Computed values

Task: estimate the DFT (r2SCAN) result for HfTaMn2Co4Sb4 (space group I-4).
Answer: density ρ 9.47 g/cm3, energy relative to competing phases 32 meV per atom, cohesive energy of the solid 4.48 eV/atom and density of states at the Fermi level 0.30 per eV per atom

Q: What does DFT (PBEsol) give for orthorhombic CsBaAu₃ (space group Cmcm)?
A: The density ρ is 9.25 g/cm3, the energy relative to competing phases is 29 meV per atom and the density of states at the Fermi level is 0.29 per eV per atom.

Q: What does DFT (r2SCAN) give for MnTi2O6 (space group I41/amd)?
A: The density ρ is 4.13 g/cm3 and the cohesive energy of the solid is 6.14 eV/atom.

Task: estimate the r2SCAN+rVV10 result for monoclinic SrBi₂O₄ (space group C2/m).
Answer: density ρ 7.59 g/cm3, energy relative to competing phases -23 meV per atom and cohesive energy of the solid 4.51 eV/atom
In experiments on SrBi2O4 (C2/m), the density is 7.392 g/cm³ (from XRD lattice parameters).

Q: What does DFT (r2SCAN) give for tetragonal Nb₂In₅ (space group P4/mbm)?
A: The density ρ is 8.32 g/cm3, the energy relative to competing phases is -56 meV per atom, the cohesive energy of the solid is 3.69 eV/atom and the density of states at the Fermi level is 0.46 per eV per atom.

Q: What does DFT (r2SCAN) give for rhombohedral Sc₃AlO₆ (space group R-3)?
A: The density ρ is 3.90 g/cm3, the energy relative to competing phases is -1 meV per atom and the cohesive energy of the solid is 6.98 eV/atom.

Q: What does DFT (r2SCAN) give for monoclinic BaSr₂Ca₂Si₂N₆ (space group C2/c)?
A: The density ρ is 4.22 g/cm3, the energy relative to competing phases is 15 meV per atom and the cohesive energy of the solid is 4.94 eV/atom.

Task: estimate the vdW-DF3-opt2 result for monoclinic PbSnS₂ (space group Cm).
Answer: density ρ 6.44 g/cm3 and energy relative to competing phases 18 meV per atom
In experiments on PbSnS2 (teallite, Pnma), the density is 6.57 g/cm³ (calculated from X-ray cell).

Task: estimate the DFT (r2SCAN) result for orthorhombic ZnSc₂Se₄ (space group Pnma).
Answer: density ρ 4.70 g/cm3, energy relative to competing phases 35 meV per atom and cohesive energy of the solid 4.42 eV/atom

Q: What does DFT (r2SCAN) give for trigonal NiCu₂In₆ (space group P-3m1)?
A: The density ρ is 7.95 g/cm3, the energy relative to competing phases is -3 meV per atom, the cohesive energy of the solid is 3.10 eV/atom and the density of states at the Fermi level is 0.32 per eV per atom.

Task: estimate the DFT (r2SCAN) result for tetragonal Er₅Pd₂Cu₂ (space group I4/mmm).
Answer: density ρ 10.16 g/cm3, energy relative to competing phases 40 meV per atom and density of states at the Fermi level 0.54 per eV per atom

Q: What does DFT (r2SCAN) give for monoclinic RbHf₄Ta₂N₉ (space group C2/m)?
A: The density ρ is 8.24 g/cm3 and the cohesive energy of the solid is 6.87 eV/atom.

Task: estimate the DFT (r2SCAN) result for DyHoErYO6 (space group Ibca).
Answer: density ρ 7.70 g/cm3 and energy relative to competing phases 2 meV per atom

Q: What does r2SCAN+U give for orthorhombic Ca₁₂Cr₁₁TaO₄₈ (space group C222)?
A: The density ρ is 3.35 g/cm3 and the energy relative to competing phases is 34 meV per atom.

Task: estimate the r2SCAN+U result for rhodonite (MnSiO₃).
Answer: density ρ 3.74 g/cm3 and energy relative to competing phases -4 meV per atom
Experiment gives MnSiO3 (P-1) a density of 3.71 g/cm³ (rhodonite, 298 K).

Q: What does r2SCAN+rVV10 give for orthorhombic Ra₉Hg₂Se₉ (space group Cmcm)?
A: The density ρ is 6.87 g/cm3, the energy relative to competing phases is 20 meV per atom and the cohesive energy of the solid is 4.05 eV/atom.